We ran DFT (PBEsol) on rutile VO2 (space group P4_2/mnm) ((001) biaxial strain, ε = +2%) and found that its (001) out-of-plane strain is -1.422 %.

We ran HSE06 hybrid DFT on TiPdTe2S2 (space group P2/m) and found that its calculated band gap is 0.00 eV.